Calculated properties

* La₂GaN₃ (C2/c): HSE06 formation energy from the elements -1.11 eV per atom
* Mn₄FeGe (C2/m): r²SCAN net magnetization 0.00 Bohr magnetons per atom
* stannite Cu₂ZnGeS₄ (I4̄2m): r²SCAN surface energy γ of the (001) face with its energetically favored termination 0.491 J m⁻²
* BaCu₂SnS₄ (I222): r²SCAN calculated density 4.33 g/cm3, energy relative to competing phases 36 meV/atom, cohesion energy 4.03 eV per atom [experiment: BaCu2SnS4 (trigonal, P31): density 4.616 g/cm³ (X-ray density from lattice parameters)]